Q: What does harmonic transition-state theory on RPBE//rev-vdW-DF2 give for HCOOH* → COOH* + H*, Ru(10-15), 2.4 Me-amd nm⁻² precoverage (1.69 nm² cell, Me-amd: N,N'-dimethylacetamidinate) (remark: any barrier to entering the layer is left out; no saddle, as the path falls straight to the products)?
A: The log₁₀ of the reaction probability per gas-surface collision at 300 °C, without blocking by the layer is -8.5.